| formula | case | functional | remark | result |
|---|---|---|---|---|
| a free-standing (-101) film of 8 cation layers cut from monoclinic (P21/c) HfO2 | with 1 H2O taken up on each face per 35 Å² cell | one-shot HSE06 on r2SCAN+rVV10 orbitals and geometries | the same calculation in r2SCAN+rVV10 missed its lab check | surface energy per unit area (mean of both faces, relative to the crystal and free H2O at 0 K) 0.63 J m⁻²; reaction energy per H₂O taken up by the bare film (negative if exothermic) -1.830 eV |
| a free-standing (001) film of 7 cation layers cut from monoclinic (P21/c) ZrO2 | bare | r2SCAN+rVV10 | not checked against measurements | surface energy per unit area (mean of both faces) 1.83 J m⁻²; energy measured from that of the bulk P21/c monoclinic structure 438.2 meV per cation; absolute electrostatic potential energy difference between the vacuum regions on either side of the slab 0.02 eV |
| unsupported (001) nanosheet comprising 6 cationic layers of orthorhombic Pca21-Hf₀.₅Zr₀.₅O₂ | adsorbed OH⁻/H⁺ pairs at 1 per 26 Å² (anion on the positive face, cation on the negative), alternately stacked Hf and Zr planes, polar direction parallel to c | HSE06 on r2SCAN+rVV10 geometries | not checked against measurements | surface energy per unit area (mean of both faces, relative to the crystal and free H2O at 0 K) 1.21 J m⁻²; E − E_ref (ref.: bulk monoclinic P21/c with isolated H₂O at 0 K) 399.9 meV per cation; E(parent bulk) − E(monoclinic P21/c bulk) 67.1 meV per cation |